First-principles data

- monoclinic HfO2 in P21/c, Ba on Hf's site next to F on O's site, charge 0, spin 1/2, on the O site with 3 Hf at a mean 2.08 Å, about C1 symmetry, nucleus: O with 3 Hf at 2.05 to 2.11 Å, 2.66 Å from the atom with the most spin: HSE (remark: this charge is never the stable one) principal ¹⁷O hyperfine value (smallest in size) -1.95 MHz, principal ¹⁷O hyperfine value (middle in size) -2.09 MHz, principal ¹⁷O hyperfine value (largest in size) -14.2 MHz, core-polarization part of the isotropic ¹⁷O hyperfine coupling 3.20 MHz
- atomic I adsorbed on Ir(111) precovered with 1.9 (MeCp) per nm², 1.61 nm² cell: optB88-vdW//rev-vdW-DF2 (remark: the same calculation in rev-vdW-DF2 missed its lab check on clean surfaces; the clean surface's cell may differ in width) change in adsorption energy from the clean surface (positive if weaker) 0.15 eV
- bare TiO2-terminated tetragonal SrTiO3(001) after adsorption of 2.5 HF per nm², 1.21 nm² cell: r2SCAN+rVV10 (remark: a rebuilt layer, which a real surface needn't reach; from a provisional projection) mean ICOHP of the intact back bonds to O before the modification (surface Ti bonded to 2 F of the added atoms) -4.86 eV, mean ICOHP of the intact back bonds to O after the modification (surface Ti bonded to 2 F of the added atoms) -4.87 eV
- 2H-AlN, complex of Zr replacing Al and a vacancy on the N sublattice, charge 0, spin 1, about Cs symmetry, nucleus: Al with 4 N at 1.88 to 1.90 Å, 3.31 Å from the atom with the most spin, mean of 2 alike: r2SCAN on HSE06 geometries (remark: the isotropic part lacks core polarization) isotropic ²⁷Al hyperfine coupling a 4.90 MHz, axial ²⁷Al hyperfine coupling b (A∥ = a + 2b) 0.59 MHz
- In-Ga-Zn oxide (amorphous, 3:1:2 metal atomic ratio), O atom (of a hydroxyl; neighbours Zn at 2.11 Å (which has 4 O), In at 2.17 Å (5 O), In at 2.34 Å (6 O); H at 0.980 Å; 0.98 Å from the defect) at interstitial H (charge +1; as a hydroxyl; nearest metals Zn at 2.4 Å, In at 2.5 Å, Zn at 2.7 Å, In at 2.8 Å and Ga at 2.8 Å): LAK with a full core hole on r2SCAN geometries (remark: such values missed their lab check; a learned potential made the glass) shift of the onset of the O K-edge absorption (relative to the same atom without the defect) 2.34 eV, shift of the centroid of the O K-edge absorption (relative to the same atom without the defect) 0.61 eV
- zinc-blende GaAs, complex of a Ga-on-As antisite defect and interstitial Li, in its lowest form at each charge: HSE relaxation volume (charge -1, Fermi level at the valence band top) 11.5 Å³, relaxation volume (charge -1, Fermi level at the conduction band bottom) -7.2 Å³, slope of the formation energy with tensile biaxial strain in the (001) plane (charge -1, Fermi level at the valence band top) -60 meV/%, slope of the formation energy with tensile strain under uniaxial stress along [110] (charge -1, Fermi level at the valence band top, minimum over orientations) -35 meV/%, slope of the formation energy with tensile strain under uniaxial stress along [110] (charge -1, Fermi level at the valence band top, maximum over orientations) -24 meV/%
- bare anatase TiO2(101), reaction Ti* + Htfac(g) → Ti(tfac)* + H* (on O) (tfac = trifluoroacetylacetonate) at a top Ti atom (originally bonded to 5 O), 1.55 nm² cell: r2SCAN+rVV10 (remark: not checked against measurements) reaction energy of the ligand's uptake -1.49 eV
- polar Pca2₁ phase of ZrO2 with 6.25 cat.% Lu and compensating vacancies on 1.56% of O sites, (111) film at 0% biaxial strain, one quasi-random Zr30Lu2O63 cell, uniform polarization reversal with the polar and spacer layers swapping roles: r2SCAN+rVV10 (remark: this method missed its lab check; real films switch at far lower fields) intrinsic coercive field from the path's steepest slope (forward) 7.8 MV/cm, intrinsic coercive field from the path's steepest slope (backward) 6.8 MV/cm
- non-crystalline Ga-Zn oxide of metal composition Ga:Zn = 1:1, Zn atom (bonded to 4 O; 3.64 Å from the defect) at interstitial H (charge +1; as a hydroxyl; nearest metals Ga at 2.4 Å, Ga at 2.4 Å, Zn at 2.5 Å, Zn at 2.6 Å and Zn at 2.9 Å): LAK on r2SCAN geometries (remark: such values missed their lab check; a learned potential made the glass) quadrupole coupling C_Q of ⁶⁷Zn 33.3 MHz
- Si-I, complex of Al on a lattice site and Al on a lattice site, net spin 1 μB at charge -1 and 0 μB at charge -2: DD-r2SCAN (remark: the pair isn't bound at some charges; such values missed their lab check) emission width at 0 K (hole capture at charge -2) 0.17 eV
- β-Si3N4(0001), surface coverage 6.0 NH2 nm⁻² and 6.0 NH nm⁻², reaction N-SiH(NMe2)2* + NH2 → N-SiH(NH2)(NMe2)* + NMe2 (ligand's substitution by a radical; following N-H* + SiH(NMe2)3 → N-SiH(NMe2)2* + HNMe2; the grafted Si is bonded to one NH of the surface), 1.50 nm² cell: HSE06-D3(BJ)//r2SCAN+rVV10 with a ωB97M-V cluster correction (remark: not checked against measurements) reaction energy (from the separated reactants to the separated products) -0.55 eV, reaction energy (from the separated reactants to the adsorbed products, before desorption) -0.95 eV, desorption energy of the gaseous product 0.40 eV
- luzonite Ga3AlAs4 in P-43m, Pd on Ga's site, an ordered alloy: r2SCAN with HSE06 band edges highest stable charge 1 e, lowest stable charge -2 e
- ZrSe2 monolayer supported on a polar α-In2Se3-like Ga2Se3 monolayer, 1×1 on 1×1 cells, the polar layer strained to fit, the polar layer's dipole towards ZrSe2, which lies on its fourfold side: r2SCAN+rVV10 (remark: not checked against measurements; rough, as the gap is nearly or fully closed) electrostatic potential step (vacuum above minus below) 1.187 V
- AlAs (F-43m) with Zn on 3.12% of the Al sites (6.8×10²⁰ cm⁻³), periodic array of neutral dopants, at the undoped r2SCAN lattice, site symmetry -43m: r²SCAN (remark: not checked against measurements) mean nearest-neighbor distance of Zn 2.455 Å, displacement of Zn from the lattice site 0.00 Å, mean nearest-neighbor distance of the replaced atom in the undoped host 2.459 Å
- V_O near the a-Al2O3/a-SiO2 interface, 2.6 Å into the amorphous Al2O3 from interface 1: r²SCAN (remark: one site in one model; the glass itself may hold the carrier; includes a wider rearrangement of the stack; the same calculation in HSE06 missed its lab check) transition level above valence band of amorphous Al2O3 (0/-2) 4.20 eV
- reaction TiCpCl3* + SiCl3* → TiCpCl2* + SiCl4* on Si/Ti-terminated Ti5Si3(0001): rev-vdW-DF2 (remark: this method missed its lab check; the program warned about an electronic state; close to its periodic image, so may depend on the cell's size; only an estimate, as no saddle converged) activation barrier from the separately adsorbed reactants 1.85 eV
- monoclinic ZrO2 in P21/c, Ga on Zr's site next to N on O's site, charge +4, at a 3-fold site of O, C1 symmetry, local vibrational mode: the highest of 3, mainly a stretch of O-N: PBEsol at r2SCAN's lattice (remark: its lab check passed, but had no case like this; the structure may be metastable in r2SCAN) harmonic wavenumber 1420 cm-1
- gas-phase protolysis Ni(CH2CHCH2)Cp + HBr → NiCpBr + CH3CHCH2: ωB97X-D3(BJ) activation entropy at 298 K and 1 bar (from separated reactants, singlet path) -145.1 J/(mol K), zero-point contribution to the activation enthalpy (from separated reactants, singlet path) 4.2 kJ/mol
- Co in P63/mmc, #194, under a constant hydrostatic pressure of 4 GPa, in tension along [0001], other stresses relaxed, stress and strain counted from the hydrostatic state: GGA-PBEsol (remark: past the first instability in PBEsol) lowest phonon frequency (over a small supercell's wavevectors without the translations, negative if imaginary, at 12.5% tensile strain) -1.91 THz, lowest phonon frequency (over a small supercell's wavevectors without the translations, negative if imaginary, at 20% tensile strain) -3.97 THz
- a free-standing (001) film of 2 cation layers cut from tetragonal (P42/nmc) Hf0.5Zr0.5O2, indexed on a 3.6 × 3.6 × 5.2 Å cell, Hf and Zr in alternate planes, with 2 H2O taken up on each face per 26 Å² cell: r2SCAN on r2SCAN+rVV10 geometries (remark: the same calculation in r2SCAN+rVV10 missed its lab check; it may have no barrier to the lower form; only metastable) surface energy (mean of both faces, relative to the crystal and free H2O at 0 K) 0.0 J/m2
- non-crystalline In-Zn oxide of metal composition In:Zn = 2:1, O atom (bonded to 2 In and 2 Zn at 1.97 to 2.35 Å), defect-free, quenched sample 5: LAK on r2SCAN geometries (remark: such values missed their lab check; a learned potential made the glass) quadrupole coupling C_Q of ¹⁷O 4.07 MHz
- TiN(111) with a complete NH monolayer at the would-be N positions, surface N atom (bonded to 2 H and 3 Ti; donating an H bond to Cl; 0.2 Å above the adsorbate-free surface's top heavy atom) beside reacted HCl (split into Cl (with no bond to the surface) and H (on N)), coverage 1.08 per nm²: r2SCAN ΔSCF on r2SCAN+rVV10 geometries (remark: its lab check passed, but had no case like this; an idealized termination; other products may be lower) core-level N 1s binding energy (from the Fermi level, calibrated to one measured line) 397.71 eV, core-level N 1s binding-energy shift (relative to the substrate's own line) 0.49 eV, initial-state part of the N 1s shift (relative to the substrate's own line) -0.54 eV, final-state (screening) part of the N 1s shift (relative to the substrate's own line) 1.03 eV
- amorphous SiO_x network with stoichiometry x = 1.5 (represented by Si44O66), reaction Si-O + NH3 → Si-NH2 + H-O of one molecule with one Si-O bond, at one 1.63 Å bond picked as typical, with the attacked Si bonded to 4 O, and the leaving O to 2 Si at an angle of 156° to the bond, before the molecule comes: r2SCAN+rVV10 (remark: the glass is a bond-switching model) Bader charge of the attacked Si 3.27 e, Bader charge of the leaving O -1.64 e
- non-crystalline In-Zn oxide of metal composition In:Zn = 1:2, O atom (bonded to 1 In and 3 Zn; 2.86 Å from the defect) at an O vacancy holding two H (charge +2; as one H on metal and a hydroxyl; the missing O was bonded to 2 In and 1 Zn; nearest metals Zn at 1.9 Å, In at 2.0 Å, In at 2.0 Å, In at 3.2 Å and Zn at 3.9 Å): HSE06 on r2SCAN geometries (remark: such values missed their lab check; a learned potential made the glass; the sign means little, as η is near 1) quadrupole coupling C_Q of ¹⁷O 2.15 MHz
- In-Ga-Zn oxide (amorphous, 10:1:1 metal atomic ratio), hydroxyl's O at interstitial H (charge +1): LAK with a full core hole on r2SCAN geometries (remark: such values missed their lab check; a learned potential made the glass; some sites aren't minima in HSE06; some sites include a lasting rearrangement of the glass) onset of the O K-edge absorption (where the cross-section reaches 0.25 Mb, with 1 eV broadening, calibrated to ZnO's measured peak, mean over the 13 sites where it's bonded to 3 In) 533.30 eV, centroid of the O K-edge absorption (over 528 to 548 eV, with 1 eV broadening, calibrated to ZnO's measured peak, mean over 28 sites) 539.29 eV, centroid of the O K-edge absorption (over 528 to 548 eV, with 1 eV broadening, calibrated to ZnO's measured peak, lowest of 28 sites) 538.74 eV, centroid of the O K-edge absorption (over 528 to 548 eV, with 1 eV broadening, calibrated to ZnO's measured peak, highest of 28 sites) 539.98 eV, scatter (1σ) of the centroid of the O K-edge absorption (over 28 sites) 0.32 eV, centroid of the O K-edge absorption (over 528 to 548 eV, with 1 eV broadening, calibrated to ZnO's measured peak, mean over the 6 sites where it's bonded to 2 In) 539.19 eV
- monoclinic HfO2(001) on amorphous SiO2, O atom (bonded to 1 Si at 1.61 Å and 2 Hf at 2.20 to 2.21 Å; 2.4 Å from the defect's centre; 0.1 Å into the amorphous SiO2 from the interface) at an O vacancy (charge 0; 0.7 Å into the monoclinic HfO2 from the interface) in a stack: HSE06 ΔSCF (remark: atoms' shifts narrowly missed their lab check; one small model of the interface) core-level O 1s binding-energy shift (relative to the same atom without the defect) 0.30 eV
- α-Al2O3, Re replacing Al, charge +1, spin 3/2, about C3 symmetry, nucleus: Re with 6 O at 1.98 to 2.02 Å, part of the defect and with the most spin: HSE net spin on the atom (in its Voronoi cell) 2.267 electrons, net s spin on the atom (in its PAW sphere) 0.023 electrons, net p spin on the atom (in its PAW sphere) 0.027 electrons, net d spin on the atom (in its PAW sphere) 2.336 electrons
- planar-constrained hexagonal h-AlN with 16.7% of the cations replaced by Zn and 16.7% by Ti, clamped to the wurtzite phase's (0001) plane at -1% biaxial strain, one quasi-random Al32Zn8Ti8N48 cell: r2SCAN+rVV10 mean Bader charge of Al 2.52 e, mean Bader charge of Zn 1.13 e, mean Bader charge of Ti 2.03 e, mean Bader charge of N -2.21 e
- Al3Ir in P63/mmc, #194, freestanding 1.07 nm (11-20) film, 5 atomic layers: PBEsol + non-self-consistent spin-orbit coupling on rescaled r2SCAN geometries density of states at the Fermi level 0.264 states/(eV atom)
- H_i in the interfacial region of Si2N2O on Si(001), 8.4 Å into the Si from interface 1, bonded to 2 Si at charge +1, bonded to 1 Si at charge -1: HSE (remark: one site in one model; this method missed its lab check) effective correlation energy U (charge 0) -0.28 eV
- P21/c ZrO2 co-doped with 6.25% La and 6.25% Sc on the cation sublattice, charge-compensated by vacancies on 3.12% of O sites, stress-free, one quasi-random Zr28La2Sc2O62 cell: r2SCAN+rVV10 mean Bader charge of La 2.15 e, mean Bader charge of Zr 2.67 e, mean Bader charge of Sc 2.11 e, mean Bader charge of O -1.34 e
- Si(SiH3)F2-H cluster (silicon model) with its Si-H bond oxidized by H2O2 and HCl in aqueous solution, 3 further explicit waters, etchant at 1 mol/L, its parts already together, multistep oxidation: DLPNO-CCSD(T)/CBS//B3LYP-D4 plus ωB97M-V/SMD solvation (remark: this method missed its lab check) Gibbs energy barrier at 25 °C (largest rise from the reactants or any minimum reached first) 100.8 kJ/mol, log10 of the Eyring rate per bond in s⁻¹ (25 °C, 1 mol/L of preassociated etchant) -4.9